Simulation summary

| crystal | space group | functional | N(E) within ~0.2 eV of EF [states/eV per atom] |
|---|---|---|---|
| Ti3W2 | R-3m | HSE06 | 0.596 |